Calculated properties

Within r2SCAN+SOC, Ti3MoRu2 intermetallic (space group Cmmm, #65) is found to have a density of electronic states g(E) within roughly 0.2 eV on either side of the Fermi level of 0.744 states/eV per atom.